Simulation summary

## ordered Ga<sub>0.875</sub>Al<sub>0.125</sub>As (F-43m), substitutional Mo on the Ga site (MoGa), alloy with ordered site occupancy, 4a crystallographic site with 4 adjacent arsenic atoms, 2.46 Å away on average
r²SCAN with HSE06 band edges results
remark: a charge may not be stable
zero-phonon line for hole capture in charge state 0: 1.02 eV
relaxation energy E<sub>rel</sub> (hole capture, initial charge 0): 0.13 eV
average phonon energy ⟨ħω⟩ for hole trapping at a defect of charge 0: 22 meV
lower bound on the electron–phonon coupling strength (Huang–Rhys S) for hole capture at defect charge 0: 6.0
classical hole capture barrier (q = 0): 1.47 eV
photoluminescence linewidth at 300 K for recombination of a valence-band hole with the defect in charge state 0: 0.20 eV

## Na on Ti's site in amorphous Ti38B25N37, mean over sites
DFT (r2SCAN) results
remark: a learned potential made the glass
Bader charge of Na: 0.81 e
atomic volume of Na from Bader analysis: 6.9 Å³
local magnetic moment of Na: 0 Bohr magnetons
nearest-neighbor distance of Na: 2.17 Å

## inward diffusion of S at the Al-terminated γ-TiAl(110) surface, indices of the four-atom cell, 1.5 S atoms/nm², from its most stable site on the surface to that up to 2.15 Å deep
r²SCAN+rVV10 + harmonic transition-state theory on rescaled rev-vdW-DF2 geometries and vibrations results
remark: not checked against measurements; the slab may have a lower magnetic state; the saddle leads to a state with a displaced host atom
base-10 logarithm of the rate constant in s⁻¹ at 200 °C: -23.7
base-10 logarithm of the rate constant in s⁻¹ at 300 °C: -17.4
base-10 logarithm of the rate constant in s⁻¹ at 400 °C: -13.0

## amorphous multicomponent oxide with In, Ga and Zn cations in a mole ratio of 2:1:3, O atom (bonded to 2 In and 2 Zn; to 2 In and 1 Zn without the defect; 3.45 Å from the defect) at interstitial H (charge -1; as H on metal; nearest metals Ga at 1.6 Å, In at 2.1 Å, In at 2.9 Å, Zn at 3.4 Å and Ga at 3.7 Å)
HSE06 on r²SCAN geometries results
remark: such values missed their lab check; a learned potential made the glass; usually not the lowest form at this charge; includes a lasting rearrangement of the glass; the sign means little, as η is near 1
oxygen-17 quadrupolar coupling C_Q: -2.88 MHz